Computed values

ErPdSn (P$\bar{6}$2m) by SevenNet-l3i5 (machine-learned potential) -> formation energy -0.9 eV per atom
Mg$_2$Hg$_4$Se$_5$Te (P3m1) by DFT-PBEsol -> formation energy -0.5 eV per atom
Cs3KAg2P2 (Pm) by DFT-HSE06 -> formation energy -0.3 eV per atom
SrLaNi2N2 (P-4m2, #115) by TPSS (remark: doubtful: it includes the strain energy of another functional's geometry) -> formation energy -0.7 eV per atom